Calculated properties

We ran r2SCAN on Cu3Ba2NaO6 in Fmmm and found that its mean Bader charge (Na) is 0.86 e, its mean Bader charge (Ba) is 1.60 e, its mean Bader charge (Cu) is 1.01 e and its mean Bader charge (O) is -1.18 e.

When LaMnCuC in P4/nmm is calculated with r2SCAN, the mean Bader charge (La) is 1.40 e, the mean Bader charge (Mn) is 0.76 e, the mean Bader charge (Cu) is -0.46 e and the mean Bader charge (C) is -1.70 e.

We ran r2SCAN on calcium difluoride in Pnma and found that its mean Bader charge (Ca) is 1.69 e and its mean Bader charge (F) is -0.84 e.

When Sn5Ba3 in Fdd2 is calculated with r2SCAN, the mean Bader charge (Ba) is 1.26 e and the mean Bader charge (Sn) is -0.76 e.

When NiSb2O6 in P321 is calculated with r2SCAN+U, the mean Bader charge (Ni) is 1.37 e, the mean Bader charge (Sb) is 3.11 e and the mean Bader charge (O) is -1.27 e.

We ran r2SCAN+U on Pu2Rb2O7 in Imma and found that its mean Bader charge (Rb) is 0.88 e, its mean Bader charge (Pu) is 2.73 e and its mean Bader charge (O) is -1.03 e.

When Rh4MnCa2P3 in P-4m2 is calculated with r2SCAN, the mean Bader charge (Ca) is 1.40 e, the mean Bader charge (Mn) is 0.73 e, the mean Bader charge (Rh) is -0.53 e and the mean Bader charge (P) is -0.47 e.

We ran r2SCAN+rVV10 on LiIBr5 in P-1 and found that its mean Bader charge (Li) is 0.91 e, its mean Bader charge (I) is 0.74 e and its mean Bader charge (Br) is -0.33 e.

When Ti2Y2LiO5S2 in Immm is calculated with r2SCAN, the mean Bader charge (Li) is 0.90 e, the mean Bader charge (Y) is 2.13 e, the mean Bader charge (Ti) is 2.15 e, the mean Bader charge (O) is -1.35 e and the mean Bader charge (S) is -1.34 e.

We ran r2SCAN+rVV10 on La4IrPS2 in P2/m and found that its mean Bader charge (La) is 1.63 e, its mean Bader charge (Ir) is -1.85 e, its mean Bader charge (P) is -1.78 e and its mean Bader charge (S) is -1.44 e.

We ran r2SCAN on PdRhP in P4/nmm and found that its mean Bader charge (Rh) is -0.10 e, its mean Bader charge (Pd) is 0.05 e and its mean Bader charge (P) is 0.05 e.

We ran r2SCAN on Ir2NiMgB in P4/mmm and found that its mean Bader charge (Mg) is 1.65 e, its mean Bader charge (Ni) is 0.10 e, its mean Bader charge (Ir) is -0.84 e and its mean Bader charge (B) is -0.08 e.